DFT results

[r²SCAN ΔSCF on r²SCAN+rVV10 geometries] bare In0.5Ga0.5As (110) substrate, surface Ga atom (bonded to 3 As, and to C of the adsorbate; 0.2 Å below the adsorbate-free surface's top heavy atom) beside reacted GaMe3 (split into C2H6Ga (on As) and CH3 (on Ga)), θ = 0.69 nm⁻² (remark: its lab check passed, but had no case like this; the alloy is an ordered stand-in; other products may be lower): Ga 2p3/2 binding energy shift relative to the substrate peak = -0.43 eV, Ga 2p3/2 CLS in the initial-state approximation, relative to the substrate peak = -0.67 eV, core-hole screening contribution to the Ga 2p3/2 BE shift relative to the substrate signal = 0.24 eV
[r²SCAN ΔSCF on r²SCAN+rVV10 geometries] bare GaAs (110) substrate, surface Ga atom (bonded to H and 3 As; 0.1 Å below the adsorbate-free surface's top heavy atom) beside the adsorbed product of the step H2 → H* + H* (H2 dissociates at a bond to H), θ = 0.74 nm⁻² (remark: its lab check passed, but had no case like this; the product may have lower forms): Ga 2p3/2 binding energy shift relative to the substrate peak = -0.22 eV, Ga 2p3/2 CLS in the initial-state approximation, relative to the substrate peak = -0.50 eV, core-hole screening contribution to the Ga 2p3/2 BE shift relative to the substrate signal = 0.28 eV
[HSE06 ΔSCF on r²SCAN+rVV10 geometries] GaN(10-10) with one NH2 on each surface Ga atom and one H on each surface N atom, Ga atom (in CH5GaN; bonded to N and C, and to 2 N of the surface) of the adsorbed product of the step N-GaMe2* + NH3 → N-GaMe(NH2)* + CH4 (earlier: GaMe3 binds at N-H and loses Me as CH4), θ = 1.01 nm⁻² (remark: not checked against measurements; the product may have lower forms): ΔBE(Ga 2p3/2) relative to Ga bonded to 3 C in GaMe3(g) = -2.01 eV